DFT results

At the DFT (PBEsol) level, InGaAlAs₃ in Cc (lattice parameters set to InGaAlP₃ values) (remark: doubtful) shows an orientationally averaged electronic relative permittivity εr,∞ of 11.15 and a n_avg (long-wavelength limit, mean over directions) of 3.339.
At the AM05 level, Na₂LiSbSe₄ in I4̄ shows a directional harmonic mean hole mass ⟨1/mh*⟩⁻¹ of 1.324 m₀.
At the PBEsol+SOC level, Fe₆CoNi₂Pd₃ in C2/m shows a N(E) within ~0.4 eV of EF of 0.843 states/eV per atom, a maximum spin magnetic moment on a single atom of 2.694 μB and a maximum absolute site-resolved orbital moment m_orb of 0.065 μB.
According to DFT-LDA, Ge3N4 in P31c (-1.2% uniaxial strain along [11-20]) has a theoretical band gap Eg of 2.5 eV.
According to BEEF-vdW, Sc₄Pt₄BiSb₃ in P4̄3m has an energy relative to the composition-weighted average of ScPtSb and ScPtBi in their F4̄3m forms of 2.486 meV atom⁻¹.
At the DFT (PBEsol) level, Cu₃AuSn₂ in P3̄m1 shows a product of resistivity and electron mean free path along the c direction of 10.58 10⁻¹⁶ Ω m².
According to MGGAC, Mg₂CdZnS₄ in P4̄2m has a theoretical smallest direct gap of 3.532 eV.
At the PET-MAD-S 1.6 (machine-learned potential) level, KTlI₂ in R3m shows an elastic constant C44 of 9.83 GPa, a ν_VRH of 0.313, a vL (polycrystal) of 2.088 km s⁻¹, a S-wave velocity of the polycrystalline material of 1.090 km s⁻¹ and a Debye temperature from elastic constants of 102.5 K.